Within G0W0@r2SCAN, RbLiS (P4/nmm) is found to have a computed direct–fundamental quasiparticle gap difference (G₀W₀, electron–hole interaction neglected) of 0.06 eV. Within G0W0@r2SCAN, tetragonal SrBe(CN2)2 (I-42d) is found to have a computed direct–fundamental quasiparticle gap difference (G₀W₀, electron–hole interaction neglected) of 0.13 eV.